compound  space group  functional  result
orthorhombic LiNi3Si  Cmcm, #63  r²SCAN  nickel 3d density of states at the Fermi energy per eV per nickel atom 0.74; silicon 3p density of states at the Fermi energy per eV per silicon atom 0.39
Ag2NiF6  P42/mnm  r²SCAN  average spin moment per Ag atom including induced moments 0.84 μ_B; average spin moment per Ni atom including induced moments 1.67 μ_B
Fr2Mg2S3  C2/m  r2SCAN+rVV10  density-of-states mass of conduction electrons 0.28 m₀; Nc at 300 K 3.6e+18 cm⁻³; energy difference between the first and second conduction bands 1.40 eV; effective mass of holes 2.7 m₀; mdh* 4.8 m₀; effective DOS Nv (T = 300 K) 2.7e+20 cm⁻³
trigonal LaY2Se3  P-3m1, #164  r2SCAN+rVV10  stiffness matrix element C11 129 GPa; stiffness matrix element C12 45.4 GPa; stiffness matrix element C13 72.7 GPa; stiffness matrix element C33 105 GPa; stiffness matrix element C44 68.2 GPa; stiffness matrix element C14 34.0 GPa
orthorhombic Ir5Ga  Cmmm, #65  r²SCAN  iridium 5d density of states at the Fermi energy per eV per iridium atom 0.93; gallium 4s density of states at the Fermi energy per eV per gallium atom 0.024; gallium 4p density of states at the Fermi energy per eV per gallium atom 0.094
tetragonal AgMgAsO4  I-4, #82  r²SCAN  ratio of bulk modulus to shear modulus 4.27; longitudinal sound velocity 4.54 km/s; transverse wave speed cT 1.92 km/s; average speed of sound 2.17 km/s; characteristic Debye temperature Θ 259 K; minimum phonon thermal conductivity 0.75 W/(m·K)
hexagonal LaCuZn  P-62m, #189  r²SCAN  DOS at the Fermi level 0.82 per eV per atom
hexagonal ScSe  P63/mmc, #194  r²SCAN  scandium 3d density of states at the Fermi energy per eV per scandium atom 0.46; selenium 4p density of states at the Fermi energy per eV per selenium atom 0.028
Hf4ZrN4  I4/m  r²SCAN  CIELAB lightness 83; CIE 1976 a* coordinate -3; colour coordinate b* 6; C* (CIELAB color) 7
SmRhBi  Pnma  r²SCAN  bare plasma frequency ωpl 3.41 eV; √⟨v_F²⟩ 4.36 ×10⁵ m/s; λ × ρ0 19.4 ×10⁻¹⁶ Ω m²; smallest principal plasma frequency 2.94 eV; maximum plasma frequency 3.97 eV; ρ × λ (best axis) 14.1 ×10⁻¹⁶ Ω m²
triclinic MnP2O7  P-1, #2  r2SCAN+U  me* 1.80 m₀
cubic antiperovskite Mg3AsN  -  HSE  calculated lowest direct bandgap 2.31 eV; calculated Eg (with SOC) 2.24 eV
orthorhombic Hf3InC  Cmcm, #63  r²SCAN  mean atomic volume 18.3 Å^3/atom
Cu2FeAl  P4/mmm  r²SCAN  mean Bader charge on copper atoms -0.62 e; mean Bader charge on iron atoms -0.36 e; mean Bader charge on aluminum atoms 1.59 e
ScNiSi2  Cmcm  r²SCAN  ε2^inter(0.5 eV) 39; ε2^inter(0.75 eV) 27; ε2^inter(1 eV) 21; ε2^inter(1.25 eV) 17; ε2^inter(1.5 eV) 17; ε2^inter(2 eV) 17
rhombohedral InCl3  R-3, #148  HSE  calculated bandgap 5.04 eV